{"compound": "Ti3Si5Ge", "space_group": "C2, No. 5", "system": "-1.5% uniaxial strain along [100]", "method": "hybrid DFT (HSE06)", "computed band gap E_g [eV]": 0.00}
{"compound": "silver copper selenide AgCuSe6", "space_group": "C2/m, No. 12", "method": "vdW-DF2", "computed band gap E_g [eV]": 0.00}
{"compound": "C14H18Br2At2N2", "space_group": "P-1, No. 2", "method": "PBE0+SOC", "computed band gap E_g [eV]": 3.72}
{"compound": "SbAlCl6", "space_group": "C2/m", "system": "+1% biaxial strain in the (010) plane, other dimensions held", "method": "HSE06+D3", "computed band gap E_g [eV]": 4.58}
{"compound": "ScB2YN4", "space_group": "Pmm2, No. 25", "method": "WC", "computed band gap E_g [eV]": 0.00}
{"compound": "V3Mo3Si2", "space_group": "R32", "system": "+3.6% shear strain between [1-100] and [0001]", "method": "hybrid DFT (HSE06)", "computed band gap E_g [eV]": 0.00}
{"compound": "Ag8SiGe3S12", "space_group": "P1, No. 1", "method": "hybrid DFT (HSE06)", "computed band gap E_g [eV]": 2.18}
{"compound": "Ge3Si3C2", "space_group": "Pmm2", "system": "-1.2% uniaxial strain along [001]", "method": "hybrid DFT (HSE06)", "computed band gap E_g [eV]": 0.51}